DFT results

## Ga2TeSe [P2/m]
HSE06+D3 results
volumetric mass density: 5.099 g/cm^3
average nearest-neighbor distance: 2.496 Å
a-axis lattice constant: 6.786 Å
cell parameter along the b axis: 3.940 Å
c-axis lattice parameter: 8.663 Å
interaxial angle β in the conventional cell: 103.3 degrees

## Ba3Sr2SnS6 [C2]
HSE06 hybrid DFT results
volumetric mass density: 4.151 g/cm^3
average nearest-neighbor distance: 2.980 Å
a-axis lattice constant: 7.619 Å
cell parameter along the b axis: 13.20 Å
c-axis lattice parameter: 7.565 Å
interaxial angle β in the conventional cell: 109.1 degrees

## tetragonal GdC2
DFT (PBEsol) results
volumetric mass density: 7.188 g/cm^3
average nearest-neighbor distance: 1.687 Å
mean bond length at the Gd site for 10-fold coordination: 2.632 Å
measured: density = 6.9 g/cm³

## Bi3SbW2O12 [Cm]
DFT (PBEsol) results
volumetric mass density: 8.902 g/cm^3
average nearest-neighbor distance: 2.033 Å
a-axis lattice constant: 16.02 Å
cell parameter along the b axis: 3.803 Å
c-axis lattice parameter: 8.152 Å
interaxial angle β in the conventional cell: 100.7 degrees

## Ti3MoAlCo [Amm2]
r2SCAN meta-GGA results
volumetric mass density: 5.936 g/cm^3
average nearest-neighbor distance: 2.649 Å
a-axis lattice constant: 6.142 Å
cell parameter along the b axis: 4.454 Å
c-axis lattice parameter: 13.31 Å
mean bond length at the Al site for 8-fold coordination: 2.753 Å

## Mg2Zr5ScRu4 [I4/mmm]
r2SCAN meta-GGA results
volumetric mass density: 7.088 g/cm^3
average nearest-neighbor distance: 2.841 Å
a-axis lattice constant: 4.661 Å
c-axis lattice parameter: 20.57 Å
mean bond length at the Sc site for 4-fold coordination: 2.860 Å
mean bond length at the Zr site for 4-fold coordination: 2.803 Å

## Sn5Ge3Te4 [Cm]
rVV10 results
volumetric mass density: 5.318 g/cm^3
average nearest-neighbor distance: 2.747 Å
a-axis lattice constant: 9.201 Å
cell parameter along the b axis: 8.802 Å
c-axis lattice parameter: 10.45 Å
interaxial angle β in the conventional cell: 102.7 degrees

## Zr3Ni4Si4 [Immm]
r2SCAN meta-GGA results
volumetric mass density: 6.620 g/cm^3
average nearest-neighbor distance: 2.460 Å
a-axis lattice constant: 3.856 Å
cell parameter along the b axis: 6.366 Å
c-axis lattice parameter: 12.69 Å
mean bond length at the Zr site for 6-fold coordination: 2.772 Å

## Zn4N2HF [F222]
HSE06 hybrid DFT results
volumetric mass density: 5.903 g/cm^3
average nearest-neighbor distance: 2.097 Å
mean bond length at the F site for 4-fold coordination: 2.101 Å
mean bond length at the H site for 4-fold coordination: 2.094 Å

## HfZrIn2N4 [Imma]
r2SCAN meta-GGA results
volumetric mass density: 9.377 g/cm^3
average nearest-neighbor distance: 2.279 Å
a-axis lattice constant: 4.555 Å
cell parameter along the b axis: 4.555 Å
c-axis lattice parameter: 18.96 Å
mean bond length at the Hf site for 6-fold coordination: 2.300 Å

## FeCuTi4Si4 [Cm]
r2SCAN meta-GGA results
volumetric mass density: 5.006 g/cm^3
average nearest-neighbor distance: 2.383 Å
a-axis lattice constant: 9.487 Å
cell parameter along the b axis: 3.739 Å
c-axis lattice parameter: 8.961 Å
interaxial angle β in the conventional cell: 118.0 degrees

## V8Pd [I4/mmm]
r2SCAN meta-GGA results
volumetric mass density: 7.089 g/cm^3
average nearest-neighbor distance: 2.547 Å
a-axis lattice constant: 8.890 Å
c-axis lattice parameter: 3.046 Å
mean bond length at the V site for 8-fold coordination: 2.584 Å